1. P42/nmc HfO2(001) on I4mm Pb2ZrTiO6(110) [perovskite (100)]: r2SCAN+rVV10 with HSE06 band edges hole barrier from HfO2 into Pb2ZrTiO6 -1.24 eV